## Cr6O11 (P-1)
r2SCAN+U results
remark: without scattering by electrons or spins
lattice thermal conductivity along the a axis at 300 K from the Boltzmann transport equation with r2SCAN+U: 20.51 W/(m K)
κ_lat,b (300 K, BTE, r²SCAN+U): 19.26 W/(m K)
r²SCAN+U Boltzmann transport lattice thermal conductivity κ_lat along [001] at 300 K: 19.04 W/(m K)
largest principal value of the r2SCAN+U BTE lattice thermal conductivity tensor at 300 K: 24.45 W/(m K)
average lattice thermal conductivity of the isotopically pure crystal at 300 K (BTE, r2SCAN+U): 20.51 W/(m K)